Task: estimate the DFT (r2SCAN) result for an O atom (bonded to 2 In and 2 Ga at 1.90 to 2.30 Å) in amorphous InGaZnO4 (cooled at 270 K/ps) (defect-free, quenched sample 1) (remark: such values missed their lab check; a learned potential made the glass).
Answer: ¹⁷O quadrupolar coupling constant C_Q 1.11 MHz and EFG asymmetry parameter η 0.73